When Fe3TeO8 (space group P2) is calculated with r²SCAN+U, the first moment of the normalized iron partial phonon density of states is 253 1/cm, the first moment of the normalized tellurium partial phonon density of states is 247 1/cm and the first moment of the normalized oxygen partial phonon density of states is 449 1/cm.